DFT results

C3H6NO3⁻ binding to [Cu(H2O)4]⁺ in water to give [Cu(C3H6NO3)(H2O)2] with release of 2 H2O, ligand, in any protonation state: L-serinate by LC-ωPBE-D3(BJ)/SMD//B3LYP-D4 with no outer waters (remark: the same calculation in ωB97M-V/SMD missed its lab check; the method's mean absolute error on like measurements is 8.8 log units; a structure keeps a stray imaginary mode) => log10 of the binding constant at 25 °C 10.9
antipolar Pbca ZrO2 co-doped with 6.25% La and 3.12% Ge on the cation sublattice and charge-compensated by 1.56% vacancies on the O sublattice, σ = 0, single SQS configuration, Zr29La2GeO63 by r2SCAN (remark: not checked against measurements) => shortest edge of the pseudocubic cell 5.075 Å, middle edge of the pseudocubic cell 5.132 Å, longest edge of the pseudocubic cell 5.277 Å
reaction step Ta(CH3O)3(NH)(ad) → Ta(CH3OH)(CH3O)2N(ad) over ε-TaN(10-11) with nitrogen termination by optB88-vdW//rev-vdW-DF2 (remark: this method puts whole depositions too far uphill) => reaction energy (each species adsorbed separately) 0.83 eV
Mg solute at the (10-12)[1-210] STGB in hcp Ru, substitutional (Ru replaced), solute loading 2.92 atoms per nm² by PBEsol + Landauer transport (remark: the same calculation in r2SCAN missed its lab check on pure metals' clean boundaries; may not be converged) => specific resistance added to the clean boundary's 0.077 fΩ m², specific resistance 0.621 fΩ m², mean electron reflection probability 51.8 %, Landauer conductance per area 0.8342 ×10¹⁵ S/m²
aq. reaction forming HfF(OH)3 plus Zr(OH)4 from HF plus Zr(OH)3(OHf(OH)3), pure water as a continuum only, non-dissociated solutes at 1 mol/L by r2SCAN-D4/SMD//B3LYP-D4 (remark: checked against only a few measurements; the continuum hydrates HF too weakly) => Gibbs energy of reaction at 25 °C -51.0 kJ/mol
OH-terminated amorphous HfO2 (6.7 OH nm⁻²), F atom (bonded to C; one of 3 alike) of intact adsorbed CF3COOH, adsorption density 0.84 nm⁻² by HSE06 ΔSCF on r2SCAN+rVV10 geometries (remark: not checked against measurements; one small patch, and a learned potential made the glass; at best metastable, as a reacted form is lower; a bond of the surface opens) => core-level F 1s binding-energy shift (relative to F bonded to C in gaseous CF3COOH) -2.02 eV
amorphous indium gallium zinc oxide with an atomic ratio of In:Ga:Zn = 1:3:2, Zn atom (bonded to 5 O at 1.91 to 2.22 Å), quenched sample no. 3, free of defects by HSE06 on r2SCAN geometries (remark: such values missed their lab check; a learned potential made the glass) => quadrupole coupling C_Q of ⁶⁷Zn -17.2 MHz
amorphous indium gallium zinc oxide with an atomic ratio of In:Ga:Zn = 2:2:1, In atom (bonded to 5 O at 2.03 to 2.34 Å), quenched sample no. 2, free of defects by r2SCAN (remark: such values missed their lab check, which had only other elements; a learned potential made the glass) => quadrupole coupling C_Q of ¹¹⁵In -192 MHz, field-gradient asymmetry η 0.76
4H-carborundum, N_i center, 4H polytype, charge 0, Cs symmetry, local vibrational mode: the highest of 4, mainly a stretch of C-N by PBEsol at r2SCAN's lattice => harmonic wavenumber 1325 cm-1
reaction CH3N(C)CCHN(CH2)CH2* → CH2N(CH2)CHC* + CH3NC* on Ni-terminated δ-Ni2Si(100) (axes b < a < c) by optB88-vdW//rev-vdW-DF2 (remark: the same calculation in rev-vdW-DF2 missed its lab check) => activation barrier from the adsorbed reactant 0.96 eV
amorphous Ga-Zn oxide (Ga:Zn = 2:1), O atom (bonded to 2 Ga and 1 Zn; 3.17 Å from the defect) at an O vacancy holding one H (charge +1; as H on metal; the missing O was bonded to 3 Ga; nearest metals Ga at 1.9 Å, Ga at 2.4 Å, Ga at 2.6 Å, Ga at 3.0 Å and Zn at 3.3 Å) by LAK on r2SCAN geometries (remark: such values missed their lab check; a learned potential made the glass; includes a lasting rearrangement of the glass) => quadrupole coupling C_Q of ¹⁷O 3.97 MHz
reaction Ti(CH3)2Cp2* → Ti(CH2)(CH3)Cp2* + H* on Si-terminated C54-TiSi2(111) by harmonic transition-state theory on optB88-vdW//rev-vdW-DF2 (remark: the same calculation in rev-vdW-DF2 missed its lab check on barriers) => log10 of the forward rate constant in s⁻¹ (200 °C) 6.3, log10 of the forward rate constant in s⁻¹ (300 °C) 7.3, log10 of the forward rate constant in s⁻¹ (400 °C) 8.0, log10 of the backward rate constant in s⁻¹ (300 °C, per site at unit coverages) 3.6, log10 of the reaction probability per collision from the gas (300 °C) -3.3
H-saturated Si(100)-2×1 (two H per dimer, one on each Si), band of the symmetric C-H stretch of CH3 bonded to O (2 modes per cell) at the reacting site after the step Si-H* + Si(nPr)(OMe)3 → Si-Si(nPr)(OMe)2* + MeOH, A_cell = 1.2 nm² by r2SCAN+rVV10 (remark: not checked against measurements; this method's intensities are noisy on Si and Ge, and weak ones by twofold or more; the product may have lower forms) => infrared intensity (per cell, field normal to the surface) 29 km/mol
alpha-cristobalite SiO2 (101) surface, single silanol coverage 4.9 /nm², reaction O-Si(nPr)(OMe)2* + H2O → O-Si(nPr)(OH)(OMe)* + MeOH (co-reactant's ligand exchange; following O-H* + Si(nPr)(OMe)3 → O-Si(nPr)(OMe)2* + MeOH; the grafted Si is bonded to one O of the surface), lateral cell area of 1.63 nm² by transition-state theory on ωB97M-V//r2SCAN+rVV10 with a CCSD(T) cluster correction (remark: r2SCAN+rVV10 missed its lab check on barriers; a higher saddle may lie on the way) => log10 of the rate constant of crossing the barrier in s⁻¹ (from the adsorbed state, 300 °C) -0.8, log10 of the rate constant of crossing the barrier in s⁻¹ (from the adsorbed state, 400 °C) 1.0
gas-phase dissociative electron attachment e⁻ + SiH3(CH2SiMe3) → SiH2(CH2SiMe3) + H⁻ by ωB97M-V//ωB97X-D3(BJ) (remark: not checked against measurements) => thermochemical threshold energy at 0 K 3.16 eV
the gas-phase reaction Hf(CH3)2Cp2 + Si(O)(OSiH3)3 → Hf(CH2)(CH3)Cp2 + Si(OH)(OSiH3)3, second reactant: a molecular model of a non-bridging oxygen, which is an Si-O radical; surface modeled: silica by ωB97X-D3(BJ) => Hirshfeld charge on the Hf in the first product 0.51 e, O-H distance (new bond in the second product) 0.96 Å, O-H Mayer bond order (new bond in the second product) 0.93, Hirshfeld charge on the O at the reaction site in the second product -0.31 e
dissociation of SiBrI3* into SiBrI2* and I* on Si-terminated hexagonal MoSi2(10-11) by harmonic transition-state theory on optB88-vdW//rev-vdW-DF2 (remark: the same calculation in rev-vdW-DF2 missed its lab check on barriers) => log10 of the forward rate constant in s⁻¹ (200 °C) 7.9, log10 of the forward rate constant in s⁻¹ (300 °C) 8.8, log10 of the forward rate constant in s⁻¹ (400 °C) 9.5, log10 of the reaction probability per collision from the gas (300 °C) -1.7
reaction Ir(C2H4)2(acac)(g) + 3 (CH3)2NNH2(g) → Ir(s) + 3 CH3NCH2(g) + 2 C2H4(g) + 3 HCN(g) + 2 CO(g) + 13/2 H2(g), acac: acetylacetonate by ωB97M-V with measured sublimation enthalpies (remark: this method missed its lab check) => reaction enthalpy at 298 K 5.98 eV
gas-phase reaction SiCl(CH3)3 + SiF(OH)(OSiH3)2 → Si(CH3)3(OSiF(OSiH3)2) + HCl, second reactant: a molecular model of a silanol beside a fluoride; surface modeled: silica by PW6B95-D3(BJ)//ωB97X-D3(BJ) (remark: not checked against measurements) => activation enthalpy at 298 K (from separated reactants, singlet path) 99.8 kJ/mol
one Hf atom on a substrate-free InSe single layer with an isolated Se vacancy in the uppermost Se plane by HSE06+rVV10 on r2SCAN+rVV10 geometries (remark: the same calculation in r2SCAN+rVV10 missed its lab check; the atom pulls one of the sheet's from its place; a lower state that displaces an atom of the sheet isn't counted) => binding energy (at its deepest site, against the free atom, positive if bound) 5.60 eV, energy relative to an adatom on the pristine sheet (at its deepest site) -1.08 eV
amorphous Ga2O3, Ga atom (with a share of the trapped electrons; neighbours O at 1.90, 1.91 and 1.96 Å; nearest metal Ga at 2.49 Å; 1.59 Å from the defect) at an O vacancy holding one H (charge -1; as H on metal; the missing O was bonded to 3 Ga; nearest metals Ga at 1.6 Å, Ga at 1.6 Å, Ga at 2.1 Å, Ga at 3.3 Å and Ga at 3.4 Å) by HSE06 ΔSCF on r2SCAN geometries (remark: not checked against measurements; a learned potential made the glass; metals trap two of the electrons, and in HSE06 such forms are almost never as stable as charge +1; without the cell's charged background, about 0.2 eV higher per unit of positive charge) => core-level Ga 2p binding-energy shift (relative to its element's mean in the defect-free film) -0.33 eV
gaseous TiCl2(NH3), name: amminedichlorotitanium by ωB97X-D3(BJ) => zero-point energy 1.102 eV, lowest harmonic wavenumber 52 cm-1, highest harmonic wavenumber 3604 cm-1
CH3CCH on Mo(111) by optB88-vdW//rev-vdW-DF2 (remark: the same calculation in rev-vdW-DF2 missed its lab check) => adsorption energy (negative if bound) -2.95 eV, formation energy (against CH4(g) and H2(g)) 1.82 eV
a-InZnO (In:Zn = 1:1), In atom (bonded to 6 O; 3.48 Å from the defect) at an O vacancy (charge 0; the missing O was bonded to 1 In and 3 Zn; nearest metals Zn at 1.4 Å, Zn at 1.8 Å, Zn at 1.9 Å, In at 2.3 Å and Zn at 3.0 Å) by r2SCAN (remark: not checked against measurements; a learned potential made the glass; with the core hole its sign may differ) => initial-state In 1s binding-energy shift (relative to its element's mean in the defect-free film) -0.15 eV, initial-state In 1s binding-energy shift (relative to the same atom without the defect) 0.05 eV